Calculated properties

We ran vdW-DF-C09 on MnIr2 in Cmmm and found that its net magnetic moment is 0.79 μB per atom. When AgO2F6 in No. 2 (at 1 gigapascals) is calculated with HSE06+D3(BJ) (remark: doubtful: the cell isn't fully relaxed), the net magnetic moment is 0.11 μB per atom. We ran PBEsol on V3O4 in No. 139 (fixed Ti3O4 cell) (remark: doubtful) and found that its net magnetic moment is 0.17 μB per atom. When Cs2MoF5 in No. 123 (biaxial ε∥ = +0.75%, (001) plane) is calculated with HSE06 (remark: not the ground state), the net magnetic moment is 0.38 μB per atom.